Q: What does HSE06 hybrid DFT give for the (001) surface of GeSiO4 [P21/c] (9.4 Å film)?
A: The electron affinity χ is 4.1 eV.

Task: estimate the HSE06 hybrid DFT result for Zn₄S₃Se (112̄0) [P3m1] (film 3.8 angstroms in thickness).
Answer: electron affinity χ 2.7 eV

Task: estimate the DFT (PBEsol) result for a (112̄0)-oriented film of Ga₂PSb (approximately 8 Å thick, with As on the outermost Sb sites).
Answer: electron affinity χ 3.9 eV

Q: What does DFT (PBEsol) give for KLaTi₂O₆ (100) [I4̄2m] (film 8.2 angstroms in thickness)?
A: The electron affinity χ is 3.8 eV.

Q: What does DFT (PBEsol) give for a (0001) film of Ge3N4 (about 8 Å thick, with P for the outermost N)?
A: The electron affinity χ is 4.8 eV.

Task: estimate the DFT (PBE) result for M-YNbO₄ (110) (film 9.5 angstroms in thickness).
Answer: electron affinity χ 1.9 eV

Task: estimate the r2SCAN meta-GGA result for CdSb (001) [Pbca] (film 13.1 angstroms in thickness).
Answer: electron affinity χ 3.9 eV

Task: estimate the WC result for Al₂PAs (100) [Pmn2₁] (film 7.9 angstroms in thickness).
Answer: electron affinity χ 4.3 eV

Q: What does HSE06@PBE give for the (11-20) surface of Cd2ZnTe3 [P3m1] (9.1 Å film)?
A: The electron affinity χ is 3.6 eV.

Q: What does HSE06 hybrid DFT give for the (010) surface of InGa3AsPSb2 [Cm] (10.5 Å film)?
A: The electron affinity χ is 3.9 eV.

Q: What does r2SCAN meta-GGA give for ZnSnO₃ (001) [C2/m] (film 17.6 angstroms in thickness)?
A: The electron affinity χ is 6.0 eV.

Task: estimate the PBE+D3(BJ) result for a sheet of GeS2 [P42/nmc] (1 layer).
Answer: electron affinity χ 4.2 eV

Q: What does HSE06@PBE give for HfZrO₄ (100) [Pmmn] (film 3.6 angstroms in thickness)?
A: The electron affinity χ is 1.8 eV.

Task: estimate the revPBE+D3(BJ) result for the (11-20) surface of Zn2SSe [P3m1] (9.9 Å film).
Answer: electron affinity χ 3.6 eV

Q: What does PBE+D3(BJ) give for the (100) surface of In2AsSb [Pmn21] (9.1 Å film)?
A: The electron affinity χ is 3.9 eV.

Task: estimate the DFT (PBEsol) result for Ga₃Al₂As₂Sb₃ (010) [Cm] (film 6.3 angstroms in thickness).
Answer: electron affinity χ 4.9 eV

Q: What does DFT (PBE) give for ScInN₂ (110) [P4/mmm] (film 9.0 angstroms in thickness)?
A: The electron affinity χ is 3.4 eV.

Task: estimate the WC result for the (010) surface of ZnBi [Pbca] (4.1 Å film).
Answer: electron affinity χ 3.3 eV

Q: What does DFT (PBEsol) give for the (11-20) surface of PtSeTe [P3m1] (3.9 Å film)?
A: The electron affinity χ is 4.1 eV.

Task: estimate the rev-vdW-DF2 result for a freestanding sheet of Hf₂PS₂Cl [Pm] (thickness 1 layer) (remark: doubtful).
Answer: electron affinity χ 5.3 eV

Task: estimate the DFT (PBE) result for hexagonal CdTe (101̄0) (film 16.2 angstroms in thickness).
Answer: electron affinity χ 4.2 eV
In experiments on CdTe (zinc blende, F-43m), the electron affinity is 4.28 eV (300 K).

Task: estimate the LDA+SOC result for a sheet of Ga2SeS [P63mc] (1 layer) (remark: doubtful).
Answer: electron affinity χ 4.0 eV

Q: What does DFT (PBE) give for the (11-20) surface of 2H-CuGaO2 [P63/mmc] (7.6 Å film)?
A: The electron affinity χ is 4.2 eV.

Q: What does WC give for a freestanding sheet of Si₃H (bromine replacing the outermost hydrogen)?
A: The electron affinity χ is 4.5 eV.